When the CoTi2(100) surface (I4/mmm) (11.8 Å film) is calculated with r2SCAN, the net spin moment is 0.36 μB/atom. When I_Te (site 1 of 2) in CdCu2GeSTe3 (Cm) (1 in 12) is calculated with HSE06 (remark: doubtful), the calculated largest energy gap near the Fermi level is 0.359 eV. When a neutral Ta-on-Mo antisite in TaMoS4 (P-6m2) (24-atom cell) is calculated with LDA, the mean density of states in a window of roughly ±0.4 eV centred on EF is 0.481 states/eV per atom. We ran N12 on V_O^0 (next to 1 Nb) in NbLa2O5 (I4/m) (32-atom cell) (remark: doubtful) and found that its net spin magnetic moment per cell is 0.500 μB and its largest atomic spin magnetic moment is 0.161 μB.